With PBEsol on HSE06 geometries, we obtain for the model's 10 Si atoms bonded to three O and one N in the amorphous SiO2 in a stack of SiO2/Si(110) system with nitrogen incorporation (remark: atoms' shifts narrowly missed their lab check; one small model of the interface; the frozen core made Si's shifts 12% too large in test molecules; includes this model's interface dipole) a site-averaged Si 2p XPS binding energy shift from the mean peak position inside the Si (initial-state approximation) of 1.20 eV, an initial-state Si 2p XPS shift (minimum, referenced to the average peak position inside the Si) of 1.04 eV and a Si 2p ΔBE_max (initial state, vs. Si-interior mean) of 1.34 eV.